First-principles data

In₅KSe₈ (space group #12) / r2SCAN+rVV10 / average Bader charge of K 0.84 e / average Bader charge of In 1.21 e / average Bader charge of Se -0.86 e
VHgSbCl₆ (space group #149) / r2SCAN+U+rVV10 / average Bader charge of Hg 0.06 e / average Bader charge of V 1.75 e / average Bader charge of Sb 1.71 e / average Bader charge of Cl -0.59 e
FeCo₃Cs₂F₁₂ (space group #166) / r2SCAN+U / average Bader charge of Cs 0.95 e / average Bader charge of Co 1.74 e / average Bader charge of Fe 2.14 e / average Bader charge of F -0.77 e
C₁₉H₁₂N₂O₂S (space group #2) / r2SCAN+rVV10 / average Bader charge of C 0.02 e / average Bader charge of H 0.07 e / average Bader charge of O -0.50 e / average Bader charge of N -0.53 e / average Bader charge of S 0.78 e